Calculated properties

Within r2SCAN, Sc5CrRu6 (Immm, orthorhombic) is found to have a nearest neighbours (Cr–Ru) of 2.65 Å and a nearest neighbours (Sc–Ru) of 2.67 Å.
Within r2SCAN, Zr5Ru19P12 (P-62m, hexagonal) is found to have a nearest neighbours (Ru–P) of 2.23 Å and a nearest neighbours (Zr–P) of 2.91 Å.
Ho2Co3Ga9 (Cmcm, orthorhombic) was studied in r2SCAN, where its nearest neighbours (Co–Ga) equals 2.47 Å and its nearest neighbours (Ho–Ga) equals 2.94 Å.
ZrFe4In (F-43m, cubic) was studied in r2SCAN, where its nearest neighbours (Fe–Fe) equals 2.47 Å, its nearest neighbours (Zr–Fe) equals 2.93 Å and its nearest neighbours (Fe–In) equals 2.94 Å.
C22H24O6S2 (P-1, triclinic) was studied in r2SCAN+rVV10, where its nearest neighbours (C–H) equals 1.08 Å, its nearest neighbours (C–O) equals 1.21 Å, its nearest neighbours (C–C) equals 1.39 Å and its nearest neighbours (C–S) equals 1.81 Å.
Within r2SCAN, IrAu2Zn8 (Immm, orthorhombic) is found to have a nearest neighbours (Ir–Zn) of 2.60 Å, a nearest neighbours (Zn–Zn) of 2.62 Å and a nearest neighbours (Au–Zn) of 2.65 Å.
ordered W0.625Mo0.375 (P4/mmm, tetragonal) was studied in r2SCAN, where its nearest neighbours (W–Mo) equals 2.74 Å.
VTe2 (C2/m, monoclinic) was studied in r2SCAN+rVV10, where its nearest neighbours (V–Te) equals 2.67 Å.
Within r2SCAN, CeCuTeS (P21/c, monoclinic) is found to have a nearest neighbours (Cu–S) of 2.29 Å, a nearest neighbours (Cu–Te) of 2.63 Å and a nearest neighbours (Ce–S) of 2.85 Å.
Within r2SCAN, BaLaAl4 (F-43m, cubic) is found to have a nearest neighbours (Al–Al) of 2.92 Å, a nearest neighbours (La–Al) of 3.43 Å and a nearest neighbours (Ba–Al) of 3.44 Å.
Within r2SCAN, ordered MgGa4.5Al0.5 (P4/mmm, tetragonal) is found to have a nearest neighbours (Ga–Al) of 2.88 Å, a nearest neighbours (Ga–Ga) of 2.88 Å and a nearest neighbours (Mg–Ga) of 2.93 Å.
Within r2SCAN, Hf3In5 (Cmmm, orthorhombic) is found to have a nearest neighbours (Hf–In) of 3.02 Å and a nearest neighbours (In–In) of 3.07 Å.
Ca5In2As (I4/mcm) was studied in r2SCAN, where its nearest neighbours (In–In) equals 2.85 Å, its nearest neighbours (Ca–In) equals 3.09 Å and its nearest neighbours (Ca–As) equals 3.29 Å.
Within r2SCAN, YZr4Co5 (P4/mmm, tetragonal) is found to have a nearest neighbours (Zr–Co) of 2.70 Å and a nearest neighbours (Y–Co) of 2.97 Å.
ZrIr3B4 (P63/m, hexagonal) was studied in r2SCAN, where its nearest neighbours (B–B) equals 1.76 Å, its nearest neighbours (Ir–B) equals 2.15 Å and its nearest neighbours (Zr–B) equals 2.59 Å.
Within r2SCAN, Ca2PtCu3Sn4 (P-4m2, tetragonal) is found to have a nearest neighbours (Cu–Sn) of 2.52 Å, a nearest neighbours (Pt–Sn) of 2.63 Å and a nearest neighbours (Ca–Sn) of 3.37 Å.